A W-on-Sc substitution in cubic Sc₂O₃ (site 8a, first coordination shell 6 × O, average site–O distance 2.12 Å) was studied in r2SCAN meta-GGA, where its net atomic charge of W from Bader analysis, defect charge state +3 equals 3.19 e, its net atomic charge of W from Bader analysis, defect charge state +2 equals 2.82 e, its net atomic charge of W from Bader analysis, defect charge state +1 equals 2.42 e, its net atomic charge of W from Bader analysis, defect charge state 0 equals 1.98 e and its net atomic charge of W from Bader analysis, defect charge state -1 equals 1.64 e.

Interstitial W in tetragonal BaTiO3 [P4mm] was studied in r2SCAN meta-GGA (remark: the perfect host is probably unstable at 0 K; the guest may have taken a host atom's site; this charge state isn't settled), where its net atomic charge of W from Bader analysis, defect charge state +6 equals 3.07 e, its net atomic charge of W from Bader analysis, defect charge state +4 equals 2.89 e and its net atomic charge of W from Bader analysis, defect charge state +3 equals 2.64 e.

Within r2SCAN meta-GGA, a W-on-Ga substitution in GaAs (remark: this charge state isn't settled) is found to have a net atomic charge of W from Bader analysis, defect charge state 0 of 0.87 e.

Interstitial W in CuAu-ordered GaAlAs2 [P-4m2] (an ordered alloy) was studied in r2SCAN meta-GGA, where its net atomic charge of W from Bader analysis, defect charge state +3 equals 0.66 e, its net atomic charge of W from Bader analysis, defect charge state +2 equals 0.42 e, its net atomic charge of W from Bader analysis, defect charge state +1 equals 0.25 e and its net atomic charge of W from Bader analysis, defect charge state 0 equals 0.01 e.

Within r2SCAN meta-GGA, interstitial W in rutile TiO2 [P42/mnm] (remark: the guest may have taken a host atom's site; this charge state isn't settled) is found to have a net atomic charge of W from Bader analysis, defect charge state +6 of 3.20 e and a net atomic charge of W from Bader analysis, defect charge state +4 of 2.83 e.

Within r2SCAN+rVV10, a W-on-In substitution in InP is found to have a net atomic charge of W from Bader analysis, defect charge state +2 of 1.24 e and a net atomic charge of W from Bader analysis, defect charge state +1 of 1.17 e.

W on In's site in zinc-blende InAs [F-43m] was studied in r2SCAN+rVV10, where its net atomic charge of W from Bader analysis, defect charge state +1 equals 1.00 e.

Within r2SCAN+rVV10, an interstitial W atom in In₃AlAs₄ [P-43m] (chemically ordered alloy) is found to have a net atomic charge of W from Bader analysis, defect charge state +3 of 0.76 e, a net atomic charge of W from Bader analysis, defect charge state +1 of 0.48 e and a net atomic charge of W from Bader analysis, defect charge state 0 of 0.08 e.

Within r2SCAN meta-GGA, an interstitial W atom in BN [F-43m] is found to have a net atomic charge of W from Bader analysis, defect charge state +3 of 1.84 e, a net atomic charge of W from Bader analysis, defect charge state +2 of 1.39 e, a net atomic charge of W from Bader analysis, defect charge state +1 of 1.23 e, a net atomic charge of W from Bader analysis, defect charge state 0 of 0.96 e and a net atomic charge of W from Bader analysis, defect charge state -2 of 1.00 e.

Within r2SCAN meta-GGA, a W-on-In substitution in ZnInGaO₄ [R3m] is found to have a net atomic charge of W from Bader analysis, defect charge state +3 of 3.18 e, a net atomic charge of W from Bader analysis, defect charge state +2 of 2.86 e and a net atomic charge of W from Bader analysis, defect charge state +1 of 2.47 e.

Within r2SCAN meta-GGA, an interstitial W atom in zircon (ZrSiO₄) (remark: this charge state isn't settled) is found to have a net atomic charge of W from Bader analysis, defect charge state +3 of 1.97 e.

W on La's site in hexagonal La2O3 [P-3m1] was studied in r2SCAN meta-GGA (remark: this charge state isn't settled), where its net atomic charge of W from Bader analysis, defect charge state -2 equals 1.02 e.

Within r2SCAN meta-GGA, W on Ti's site in cubic SrTiO3 [Pm-3m] is found to have a net atomic charge of W from Bader analysis, defect charge state +2 of 3.15 e.

An interstitial W atom in zinc blende GeSi [F-43m] was studied in r2SCAN meta-GGA, where its net atomic charge of W from Bader analysis, defect charge state +1 equals 0.12 e and its net atomic charge of W from Bader analysis, defect charge state 0 equals 0.02 e.

Within r2SCAN meta-GGA, W on Al's site in YAl3N4 [Cm] (an ordered alloy, on the 2a site with 4 N neighbours at a mean 1.96 Å) is found to have a net atomic charge of W from Bader analysis, defect charge state +3 of 2.44 e, a net atomic charge of W from Bader analysis, defect charge state +2 of 2.10 e, a net atomic charge of W from Bader analysis, defect charge state 0 of 1.32 e and a net atomic charge of W from Bader analysis, defect charge state -1 of 0.95 e.

Within r2SCAN meta-GGA, an interstitial W atom in yttrium aluminum garnet (Y₃Al₅O₁₂) (remark: this charge state isn't settled) is found to have a net atomic charge of W from Bader analysis, defect charge state +3 of 1.92 e and a net atomic charge of W from Bader analysis, defect charge state +2 of 1.37 e.

W substituting for Zr in free-standing monolayer 1T-ZrSe₂ was studied in HSE06 hybrid DFT (remark: such sites, shapes and spins missed their lab check), where its net atomic charge of W from Bader analysis, charge state 0 equals 1.44 e, its total magnetic moment (spin only) in charge state -1 equals 3 Bohr magnetons, its separation between the W atom and its closest neighbour, Se, for q = -1 equals 2.64 Å and its net atomic charge of W from Bader analysis, charge state -1 equals 1.27 e.

An interstitial W atom in cubic CaF₂ was studied in r2SCAN meta-GGA (remark: the guest may have taken a host atom's site), where its net atomic charge of W from Bader analysis, defect charge state +5 equals 3.13 e.

W on Al's site in zinc-blende AlAs [F-43m] was studied in r2SCAN meta-GGA (remark: this charge state isn't settled), where its net atomic charge of W from Bader analysis, defect charge state 0 equals 0.89 e and its net atomic charge of W from Bader analysis, defect charge state -1 equals 0.74 e.

Interstitial W in 2H-MoS2 [P63/mmc] was studied in r2SCAN+rVV10 (remark: this charge state isn't settled), where its net atomic charge of W from Bader analysis, defect charge state +2 equals 1.42 e, its net atomic charge of W from Bader analysis, defect charge state +1 equals 1.32 e, its net atomic charge of W from Bader analysis, defect charge state 0 equals 1.20 e and its net atomic charge of W from Bader analysis, defect charge state -1 equals 1.17 e.

Within r2SCAN meta-GGA, interstitial W in HfZrO4 [P-1] (an ordered alloy) (remark: this charge state isn't settled) is found to have a net atomic charge of W from Bader analysis, defect charge state +4 of 2.40 e.

Within r2SCAN meta-GGA, interstitial W in ferroelectric LiTaO3 [R3c] is found to have a net atomic charge of W from Bader analysis, defect charge state +1 of 1.65 e and a net atomic charge of W from Bader analysis, defect charge state 0 of 1.34 e.